α-MoO₃, K interstitial (Kᵢ), atoms exchanged with reservoirs of the pure elements
functional: r2SCAN+rVV10 with HSE06 band edges
remark: a lower state may be missing; not converged with the cell's size; not checked against measurements
defect formation enthalpy with the Fermi energy at midgap: -1.31 eV
q minimizing the formation energy E_f(q) at E_F = E_g/2 above the VBM: 1 e

tetragonal GeO₂, Sb substitutional on Ge (SbGe), atoms exchanged with reservoirs of the pure elements
functional: HSE06 hybrid DFT
remark: not checked against measurements
defect formation enthalpy with the Fermi energy at midgap: 0.96 eV
q minimizing the formation energy E_f(q) at E_F = E_g/2 above the VBM: 1 e
defect formation energy at the valence band maximum (q = +1): -0.94 eV